Computed values

PdAu in Pm-3m / BEEF-vdW / density of states within about 0.2 eV of the Fermi level: 0.787 states/eV per atom / mean Fermi velocity: 4.087 10⁵ m/s
Hg3BeS4 in No. 215, +2.4% biaxial strain in the (001) plane / HSE06 hybrid DFT / calculated smallest direct gap: 1.403 eV / hole mass (harmonic mean over directions): 0.864 m_e / energy relative to the unstrained cell: 5.347 meV/atom / mean in-plane stress, positive in tension: 1.654 GPa
SnZnMg2O4 in No. 12 / MACE-MPA-0 (machine-learned potential) / lowest optical phonon at the zone centre (negative if imaginary): -60.26 cm⁻¹
AgBa2B2S6 in No. 12 / MACE-MPA-0 (machine-learned potential) / lowest optical phonon at the zone centre (negative if imaginary): 47.81 cm⁻¹